Simulation summary

We ran HSE06-D3(BJ)//r2SCAN+rVV10 on the reaction O-H* + RuO4 → O-RuO3(OH)* at a full inhibitor layer of trimethoxy(phenyl)silane (bound by SiPh(OMe)3 + H* → SiC8H11O2* + CH4O; 2.1 per nm²) on amorphous SiO2 with 4.1 OH/nm² (A = 1.45 nm² per cell) (remark: not checked against measurements; one patch of a glass that a learned potential made; the slab has a lower form) and found that its apparent activation energy relative to the separated reactants is 1.11 eV, its ΔE‡ (from the adsorbed state) is 1.65 eV and its increase in TS energy caused by the inhibitor, relative to the uninhibited surface, each at its best site is 0.30 eV.